Calculated properties

## amorphous Si64C29O7 at 2.610 g/cm³
r2SCAN+rVV10 results
remark: a learned potential made the glass
pressure: -3.6 GPa

## a-Si:H (18 at.% H, mass density 2.341 g cm⁻³)
r2SCAN+rVV10 results
remark: a learned potential made the glass
pressure: 5.3 GPa

## amorphous Si76H24 at 2.240 g/cm³
r2SCAN+rVV10 results
remark: a learned potential made the glass
pressure: 4.8 GPa

## a-C:H (8 at.% H, mass density 3.156 g cm⁻³)
r2SCAN+rVV10 results
remark: a learned potential made the glass; the glass is under strong stress
pressure: 14.8 GPa

## a-Si$_{0.47}$C$_{0.53}$:H (34 at.% H, mass density 1.958 g cm⁻³)
r2SCAN+rVV10 results
remark: a learned potential made the glass
pressure: -4.4 GPa

## amorphous Si89N11 at 2.512 g/cm³
r2SCAN+rVV10 results
remark: a learned potential made the glass
pressure: 2.7 GPa

## a-C:H (15 at.% H, mass density 2.180 g cm⁻³)
r2SCAN+rVV10 results
remark: a learned potential made the glass
pressure: 2.9 GPa

## amorphous Si50C36N14 at 2.302 g/cm³
r2SCAN+rVV10 results
remark: a learned potential made the glass
pressure: -9.3 GPa

## a-C:H (12 at.% H, mass density 3.036 g cm⁻³)
r2SCAN+rVV10 results
remark: a learned potential made the glass; the glass is under strong stress
pressure: 12.0 GPa

## amorphous boron-nitrogen (78 at.% B and 22 at.% N, mass density 2.094 g cm⁻³)
r2SCAN+rVV10 results
remark: a learned potential made the glass; the alloy has partly unmixed
pressure: -2.2 GPa

## a-B$_{0.932}$N$_{0.068}$:H (27 at.% H, mass density 1.439 g cm⁻³)
r2SCAN+rVV10 results
remark: a learned potential made the glass
pressure: -1.3 GPa

## a-SiB$_{1.875}$C$_{2.188}$N$_{1.188}$ (mass density 2.620 g cm⁻³)
r2SCAN+rVV10 results
remark: a learned potential made the glass
pressure: -0.5 GPa

## a-Si$_{0.457}$N$_{0.543}$:H (30 at.% H, mass density 2.261 g cm⁻³)
r2SCAN+rVV10 results
remark: a learned potential made the glass
pressure: -0.2 GPa

## a-Si$_{0.289}$C$_{0.373}$N$_{0.337}$:H (17 at.% H, mass density 2.138 g cm⁻³)
r2SCAN+rVV10 results
remark: a learned potential made the glass
pressure: -3.5 GPa

## a-SiC$_{1.053}$N$_{0.579}$ (mass density 2.234 g cm⁻³)
r2SCAN+rVV10 results
remark: a learned potential made the glass
pressure: -5.0 GPa

## a-C:H (19 at.% H, mass density 2.298 g cm⁻³)
r2SCAN+rVV10 results
remark: a learned potential made the glass
pressure: 3.3 GPa